Compound	Space group	Functional	Result
K2CeYSe4	P2/m	r²SCAN+rVV10	principal EFG component Vzz at the Y site 1.43 ×10²¹ V/m²; EFG asymmetry parameter η at the Y site 0.04
Zr6AsS2	Pnnm	r2SCAN	principal EFG component Vzz at the As site -5.41 ×10²¹ V/m²; EFG asymmetry parameter η at the As site 0.91; magnitude of CQ(As) 40.7 MHz; As NQR frequency ν_NQR (highest line) 23.0 MHz
YNi2Al	Pmma	r2SCAN	principal EFG component Vzz at the Y site 3.22 ×10²¹ V/m²; EFG asymmetry parameter η at the Y site 0.70; principal EFG component Vzz at the Al site 1.76 ×10²¹ V/m²; EFG asymmetry parameter η at the Al site 0.50; magnitude of CQ(Al) 6.26 MHz; Al NQR frequency ν_NQR (highest line) 1.80 MHz
Ti5Ta	Cm	r2SCAN	principal EFG component Vzz at the Ta site 13.0 ×10²¹ V/m²; EFG asymmetry parameter η at the Ta site 0.52; magnitude of CQ(Ta) 997 MHz; Ta NQR frequency ν_NQR (highest line) 208 MHz